Simulation summary

Sc₂YN₃ (scandium yttrium nitride) (I4/mmm), (110)-oriented surface, 9.3 Å thick
functional: GGA-PBE
workfunction: 2.9 eV

LaTiSi₂ (lanthanum titanium silicide) (Pmn2₁), (100)-oriented surface, 5.6 Å thick
functional: GGA-PBEsol
workfunction: 3.3 eV

PtGa intermetallic, (001) slab, approx. thickness 8 Å, In instead of the outermost Pt
functional: GGA-PBE
workfunction: 4.1 eV

Sr₂CuO₃ (strontium copper oxide) (Immm), (001)-oriented surface, 6.4 Å thick
functional: r²SCAN
workfunction: 2.2 eV

TiVO₄ (titanium vanadium oxide) (Pmn2₁), (010)-oriented surface, 11.1 Å thick
functional: GGA-PBE
workfunction: 4.9 eV

TiZrNTe₂ (R3m), two-dimensional (2D) nanosheet, 3-layer slab
functional: PBE+D3(BJ)
remark: doubtful
workfunction: 4.3 eV

HfTaC₂ (hafnium tantalum carbide) (R3̄m), (112̄0)-oriented surface, 6.3 Å thick
functional: GGA-PBE
workfunction: 3.7 eV

LiMoC₂ (lithium molybdenum carbide) (R3̄m), (112̄0)-oriented surface, 6.1 Å thick
functional: LDA
workfunction: 4.9 eV